Simulation summary

- AuCu₄In [F4̄3m, No. 216], Ge-on-In substitution (Ge_In), 1 in every 4 substituted: GGA-PBEsol mean density of states in a window of roughly ±0.4 eV centred on EF 0.359 states/eV per atom
- B2 PdCu [Pm-3m], Cd substituting for Cu, 1 in 16: GGA-PBEsol (remark: doubtful) mean density of states in a window of roughly ±0.4 eV centred on EF 0.899 states/eV per atom